Computed values

## free-standing (001) slab of polar orthorhombic (Pca21) Hf₀.₅Zr₀.₅O₂ with 2 cation layers, polar along c, Hf and Zr ordered in alternate layers, positive face carrying 1 extra OH⁻ and negative face 1 extra H⁺ per 26 Å²
LDA on r2SCAN+rVV10 geometries results
remark: not checked against measurements; it may have no barrier to the lower form; rough, as the bare film leaves this phase; only metastable
ΔE per surface charge pair added by H₂O uptake, vs. the bare slab (negative if favorable): -1.368 eV

## entrance-channel complex of the gas-phase InF₃ + SiH₂Cl₂ → InClF₂ + SiH₂ClF exchange reaction, multiplicity = 1
r2SCAN-D4//ωB97X-D3(BJ) results
remark: not checked against measurements
enthalpy relative to the separated reactants at 298 K: -60.5 kJ mol⁻¹

## hydroxyl-covered α-Al₂O₃(0001) surface bearing 15.3 bridging OH groups nm⁻², reaction O-H* + AlCl3 → O-AlCl2* + HCl (first ligand exchange), 1.37 nm² surface cell
transition-state theory on HSE06-D3(BJ)//r2SCAN+rVV10 results
remark: r2SCAN+rVV10 missed its lab check on barriers; the products lie above the transition state
log k (base 10, s⁻¹) referenced to the adsorbed state, T = 100 °C: -0.7
log k (base 10, s⁻¹) referenced to the adsorbed state, T = 200 °C: 2.2
log k (base 10, s⁻¹) referenced to the adsorbed state, T = 300 °C: 4.2
log k (base 10, s⁻¹) referenced to the adsorbed state, T = 400 °C: 5.5

## SiClCH₂CHCH₂(ads) → SiCH₂CHCH₂(ads) + Cl(ads) on NiSi(111) with mixed Ni/Si termination
RPBE//rev-vdW-DF2 results
remark: the surface itself rearranges
reaction barrier measured from the adsorbed reactant: 0.37 eV

## α-quartz SiO2 in P3221, B on Si's site next to interstitial Li, charge 0, C1 but nearly C2 symmetry, local vibrational mode: the 3rd highest of 4, in a phonon gap
RPBE at r2SCAN's lattice results
remark: its lab check passed, but had no case like this
harmonic frequency: 916 cm-1

## splitting of chemisorbed CH₃CH into adsorbed CH₃C and a hydrogen adatom on Si-terminated Mo₃Si(110)
r2SCAN+rVV10//rev-vdW-DF2 results
remark: not checked against measurements
energy of reaction with all species adsorbed separately: 0.28 eV

## the gas-phase reaction SnMeF3 → SnMeF2 + F
PBE0-D3(BJ) results
DH_298 (bond dissociation enthalpy): 461.6 kJ mol⁻¹
ΔS_rxn at 298 K and 1 bar: 148 J/(mol K)

## silicon, (Al_Si–Crᵢ) defect complex, charge +1, spin 2, about Cs symmetry, nucleus: Si with 4 Si at 2.33 to 2.41 Å and 1 Cr at 2.55 Å, 2.55 Å from the atom with the most spin
hybrid DFT (HSE06) results
remark: the isotropic part lacks core polarization
isotropic hyperfine constant a(²⁹Si): 8.79 MHz
²⁹Si dipolar hyperfine coupling T (A∥ = a_iso + 2T): 0.68 MHz

## IGZO in P2/m, (Hᵢ–Oᵢ) defect complex, Ga and Zn ordered in rows, charge 0, spin 1/2, about C1 symmetry, nucleus: H with 1 O at 0.97 Å, part of the defect, 2.7 Å from the atom with the most spin
hybrid DFT (HSE06) results
remark: this charge is never the stable one
isotropic hyperfine constant a of the ¹H nucleus: -9.39 MHz
T(¹H) (A∥ = A_iso + 2T): 7.84 MHz
net spin within the atom's Voronoi cell: 0.003 electrons
net s-electron spin within the atom's projector augmented-wave sphere: -0.002 electrons
l = 1 component of the spin population in the atom's PAW sphere: 0.001 electrons

## cleavage of SiCl₃CH₃* into CH₃* and SiCl₃* on δ-Ni₂Si(100) terminated by Ni (axis convention b < a < c)
rev-vdW-DF2 results
remark: this method missed its lab check
reaction barrier measured from the adsorbed reactant: 0.78 eV
E_a,app (from the gas-phase reactant): -0.27 eV

## zinc blende AlN with compensating cation and N vacancies on 2.08% and 2.08% of their respective sites, unstrained Al₄₇N₄₇ supercell
r2SCAN+rVV10 results
remark: the same calculation in HSE06 missed its lab check
calculated VBM–CBM gap (counting any defect levels): 0.6 eV

## the transition state in the aqueous cleavage of the Sn-O bond of Sn(OH)3-OSn(OH)3 (a cluster model of SnO2) by water (helped by NH3), 3 further explicit waters, etchant at 1 mol/L, hydrolysis; at this point: Sn-O breaks
ωB97M-V/SMD//B3LYP-D4 results
Sn–O(leaving group) Wiberg bond index: 0.06
intrinsic atomic orbital partial charge on the central tin atom: 1.95 e
IAO atomic charge on the departing O atom: -0.94 e

## interstitial hydrogen near the interface between amorphous Al₂O₃ and the underlying amorphous InGa₃Zn₂O₈, z = 5.7 Å into a-Al₂O₃ (z = 0 at interface 2), nearest bonded atoms 1 O at q = +1 and 2 Al at q = -1
hybrid DFT (HSE06) results
remark: one site in one model; one charge is only metastable; its depth differs with its charge; this method missed its lab check; includes rebonding
mass-weighted displacement ΔQ between charge states +1 and -1: 10.2 amu^½ Å

## gallium nitride, Cl_N defect, charge +2, atom: N with 4 Ga at 1.89 to 1.97 Å, 3.3 Å from the defect
PBEsol ΔSCF on r2SCAN geometries results
remark: such values missed their lab check
N 1s XPS chemical shift relative to the defect-free host: 0.91 eV

## amorphous In-Ga-Zn-O (In:Ga:Zn = 1:1:2), In atom (with a share of the trapped electrons; neighbours O at 2.16, 2.23, 2.34 and 2.62 Å; nearest metal Zn at 2.73 Å; 3.13 Å from the defect) at interstitial H (charge -1; as a hydroxyl; nearest metals Zn at 2.4 Å, Ga at 2.6 Å, Ga at 2.7 Å, Zn at 3.0 Å and Ga at 3.0 Å)
DFT (r2SCAN) results
remark: a learned potential made the glass; metals trap two of the electrons, and in HSE06 such forms are almost never as stable as charge +1
excess s-electron population in the atomic sphere over that of the same atom in the absence of the defect: 0.23

## Pca2₁ Hf₀.₅Zr₀.₅O₂ with 9.38% Ni on cation sites, compensated by vacancies on 4.69% of O sites, zero pressure, one Zr₁₅Hf₁₄Ni₃O₆₁ SQS
r2SCAN+rVV10 results
remark: not checked against measurements
a lattice parameter: 5.211 angstrom
lattice parameter b: 5.034 angstrom
c: 5.064 angstrom

## gaseous SiMe3(OEt), name: ethoxytrimethylsilane
ωB97M-V without VV10//ωB97X-D3(BJ) results
dipole moment μ: 0.96 D

## gaseous MoCl2I, name: dichloroiodomolybdenum
r2SCAN-D4//ωB97X-D3(BJ) results
remark: not checked against measurements; probably a little low, as the bonds to iodine come out too short
vertical electron affinity: 1.88 eV
vertical detachment energy of the anion: 2.94 eV

## clean tungsten (110) surface, reaction [S]* + AlCl3 → Cl* + [S]AlCl2* at a full inhibitor layer of butanethiol (bound by BuSH → C4H9* + S* + ½ H2; 2.7 per nm²), 1.48 nm² supercell
r2SCAN+rVV10 results
remark: not checked against measurements; an unconfirmed saddle
apparent activation energy relative to the separated reactants: -0.21 eV
barrier height measured from the adsorbed state: 1.64 eV

## titanium diphosphide in Pnma
optB88-vdW//rev-vdW-DF2 results
remark: not checked against measurements
harmonic Gibbs free energy of formation at 200 °C from solid Ti and black phosphorus: -0.802 eV/atom
harmonic Gibbs free energy of formation at 300 °C from solid Ti and black phosphorus: -0.797 eV/atom
harmonic Gibbs free energy of formation at 400 °C from solid Ti and black phosphorus: -0.792 eV/atom

## the reaction Mo(cyclo[CCHCHCHCH])CpCl2* → MoCpCl2* + cyclo[CCHCHCHCH]* on Mo(110)
harmonic transition-state theory on r2SCAN+rVV10//rev-vdW-DF2 results
remark: the same calculation in rev-vdW-DF2 missed its lab check on barriers
lg(k_fwd/s⁻¹) at 200 °C: 2.2
lg(k_fwd/s⁻¹) at 300 °C: 4.1
lg(k_fwd/s⁻¹) at 400 °C: 5.4
log10 of the reverse reaction rate per site in s⁻¹ at unit coverages and 300 °C: 7.8

## molybdenum oxytetrafluoride in P2₁/c
RPBE//rev-vdW-DF2 results
remark: not checked against measurements; has imaginary modes
heat of formation (from solid Mo and O₂ gas and F₂ gas): -2.4 eV/atom

## MoI₂ adsorbed on the Si-terminated Mo₅Si₃(110) surface
RPBE//rev-vdW-DF2 results
remark: the same calculation in rev-vdW-DF2 missed its lab check
E_f [reference phases: Mo(s), HI(g), H₂(g)]: -2.49 eV

## surface-bound SiFI on silicon-terminated C54-TiSi₂(111)
RPBE//rev-vdW-DF2 results
remark: the same calculation in rev-vdW-DF2 missed its lab check; some starts fell apart, so it may be short-lived
formation energy relative to HF(g), SiH₄(g), HI(g) and H₂(g): -1.68 eV